DFT results

Compound & Space group & System & Functional & Remark & Result \\
\hline
Ge$_2$HfSc$_2$Sr & I4mm & neutral Sc antisite on the Sr site (ScSr), 30-atom cell, from the pure elements & PBE & - & formation energy E$_f$ -0.57 eV \\
Ge$_2$S$_5$Sc$_2$ & - & Br dopant on a S site (BrS) (next to 3 Sc) in a sheet, 1 in 20 & PET-OMat-S (machine-learned potential) & - & ΔE$_{sub}$ -0.20 eV \\
GeO$_4$Si & C2 & N dopant on an O site (NO) (site 2 of 5), 1 in 24 & PBEsol & doubtful & largest local magnetic moment (spin contribution) 0.505 μB \\
SbSeTh & P4/nmm & neutral vacancy on the Se sublattice (VSe), 24-atom cell, from the pure elements & PBEsol & - & formation energy E$_f$ 4.27 eV \\
HgZn5Se6 & Pm & neutral Zn vacancy (site 1 of 5), 24-atom cell, from the pure elements & r2SCAN & - & formation energy E$_f$ 3.50 eV \\
GeMg$_2$O$_6$Si & R3 & neutral vacancy on the Ge sublattice (VGe), 40-atom cell, from the pure elements & PBEsol & - & formation energy E$_f$ 10.76 eV \\
Cd$_3$Se$_2$Te$_2$Zn & Fmm2 & - & PET-MAD-S 1.6 (machine-learned potential) & - & isotropic shear modulus μ (Hill approximation) 17.13 GPa; E$_{VRH}$ 45.54 GPa; highest Γ-point phonon frequency of the simulation cell 190.2 cm-1; enthalpy of mixing ΔH$_{mix}$ from the P-4m2 end members Cd$_2$TeSe and Zn$_2$TeSe 3.150 meV/atom; Hill-averaged Poisson ratio 0.329; aggregate compressional wave velocity V$_P$ 3.464 km s⁻¹ \\
Co3Pd4 & C2/m & (100) surface, 15.7 Å film & EAM (force field) & - & surface energy γ 1.84 J/m2 \\
W3VS8 & Pmm2 & neutral W interstitial, 24-atom cell & PBE+D3(BJ) & doubtful: the cells may differ in a second way, such as a distortion that only some of them made, so their differences needn't come from the stated change & electronic DOS in a window of about ±0.4 eV centered on the Fermi energy 0.190 states/eV per atom \\
OP$_4$Y$_4$Zn & P-43m & F dopant on an O site (FO), 1 in 4 & PBEsol & - & length of lattice vector a 5.840 Å; average distance from the dopant site to its 4 nearest neighbors 2.324 Å; volume change per atom -0.229 % \\
FeMnNi$_2$ & I-4m2 & - & PBEsol & not the ground state & net spin moment 0.55 Bohr magnetons per atom \\
BrFPb & P4/nmm & S dopant on a Br site (SBr), 1 in 8 & PBEsol & - & ΔE$_{sub}$ 2.52 eV \\